* LuMnRu (Imma), (101) surface: RPBE (remark: on (101), C next to Lu and Mn, O to Lu, at a higher saddle than the lowest, with the bond at 1.28 Å) CO dissociation TS energy (RPBE) -1.30 eV